First-principles data

## AlN (aluminum nitride), (Li_Al + Si_Al) complex, charge 0, spin 1/2, about C1 symmetry, nucleus: Al with 4 N at 1.86 to 1.92 Å, 1.88 Å from the atom with the most spin
r2SCAN on HSE06 geometries results
remark: the isotropic part lacks core polarization
isotropic ²⁷Al HFCC: -27.3 MHz
²⁷Al anisotropic hyperfine constant b (A∥ = a + 2b): 0.92 MHz

## the reaction cyclo[CH2CH2CH2CHCH2CH2CHCH]* → cod* + H* on Pt(111), cod: 1,5-cyclooctadiene
rev-vdW-DF2 results
remark: this method missed its lab check
E_a from the adsorbed reactant: 0.87 eV